Calculated properties

One impact of a neutral 25 eV Xe atom on GaN(0001), with three Cl for every four top Ga atoms (incident along the normal, on a line that passes 1.42 Å from Cl 1.8 Å above the top and 0.16 Å from Ga 0.1 Å below the top, slab at 0 K) was studied in r2SCAN molecular dynamics (remark: one trajectory, not a mean), where its greatest depth of the Xe (below the host's highest atom, negative above it) equals -1.10 Å, its closest approach of the projectile to any Cl atom equals 2.30 Å, its closest approach of the projectile to any Ga atom equals 2.05 Å, its closest approach of the projectile to any N atom equals 2.54 Å, its greatest recoil energy of any of the slab's N atoms equals 0.55 eV and its greatest recoil energy of any of the slab's Ga atoms equals 4.91 eV.